a single Zn adatom on bare monoclinic ZrO2(-111); r²SCAN+rVV10; adatom–O bond length (shortest) at the most stable site: 2.10 angstrom; vertical distance above the outermost atom of the clean surface, at the minimum-energy site: 1.09 angstrom; q_Bader at the most stable adsorption site: 0.10 e; magnitude of the adatom's Hirshfeld magnetic moment (spin only) at the lowest-energy site: 0.00 μ_B
a single Ru adatom on Co(0001) with a quarter monolayer of O; RPBE (remark: functionals disagree on its spin; the added element's arrangement is assumed); shortest distance to an O atom at the transition state of the lowest-barrier hop: 1.98 angstrom; h_TS of the easiest hop (zero at the clean surface's outermost atom): 0.67 angstrom; Bader charge at the saddle point of the lowest-barrier hop: 0.29 e; magnitude of the Hirshfeld atomic spin population N↑ − N↓ of the adatom at the easiest hop's saddle point: 1.78 μ_B
a single Cu adatom on bare monoclinic HfO2(-111); r²SCAN+rVV10; adatom–O bond length (shortest) at the most stable site: 1.89 angstrom; vertical distance above the outermost atom of the clean surface, at the minimum-energy site: 0.85 angstrom; q_Bader at the most stable adsorption site: 0.09 e; magnitude of the adatom's Hirshfeld magnetic moment (spin only) at the lowest-energy site: 0.59 μ_B